| crystal | case | functional | remark | ΔBE(Zn 2p) relative to the Zn mean in the defect-free film [eV] |
|---|---|---|---|---|
| reduced-density amorphous InGaZnO<sub>4</sub> (ρ = 4.75 g cm⁻³) | Zn atom (neighbours O at 1.86, 1.89 and 1.90 Å; nearest metal Ga at 2.96 Å), quenched structure 2, no defects | HSE06 ΔSCF on r²SCAN geometries | not checked against measurements; a learned potential made the glass | 0.78 |